Computed values

| compound | space group | case | functional | remark | result |
|---|---|---|---|---|---|
| AgAl | P-6m2 | - | DFT (r2SCAN) | - | electronic DOS in a window of about ±0.2 eV centered on the Fermi energy 0.210 states/eV per atom; avg. Fermi velocity v_F 10.76 10⁵ m/s |
| LiBH8O7 | P-1 | - | r2SCAN+D3(BJ) | doubtful: it includes the strain energy of another functional's geometry | ΔH_f -1.3 eV/atom |
| monoclinic S3Se4TeZr4 | Cm | - | PBE+D3(BJ) | - | ΔH_f -1.2 eV/atom |
| BaSrHfZrO6 | P42/m | on the lattice of BaSrZrTiO6 | hybrid DFT (HSE06) | - | theoretical minimum direct energy gap 5.515 eV |
| monoclinic iron nickel boride Fe3NiB4 | Pm | +2.4% biaxial strain in the (010) plane | DFT (PBE) | - | electronic DOS in a window of about ±0.2 eV centered on the Fermi energy 0.586 states/eV per atom; spin polarisation near the Fermi level -48.23 %; maximum local spin moment 1.168 Bohr magnetons; strain energy 11.36 meV atom⁻¹; direction-averaged in-plane stress σ_ip (positive for tension) 9.676 GPa |
| rhombohedral Ge3Sc2Te6 | R3m | - | rVV10 | doubtful: it includes the strain energy of another functional's geometry | ΔH_f -0.6 eV/atom |
| δ-Al3Ni2 | P-3m1 | -0.8% uniaxial strain along [0001] | PW91 | - | electronic DOS in a window of about ±0.2 eV centered on the Fermi energy 0.265 states/eV per atom |
| WC-type tantalum nitride | - | +2.4% uniaxial strain along [0001] | DFT (r2SCAN) | - | electronic DOS in a window of about ±0.2 eV centered on the Fermi energy 0.027 states/eV per atom; strain energy 15.09 meV atom⁻¹; uniaxial stress (tension positive) 18.45 GPa |